Calculated properties

Q: What does r2SCAN0 give for orthorhombic YF3 (Pnma)?
A: The net spin moment is 0.00 μB/atom.

Task: estimate the HSE06 result for CaMg28FeCr2O32 (Fmmm).
Answer: net spin moment 0.06 μB/atom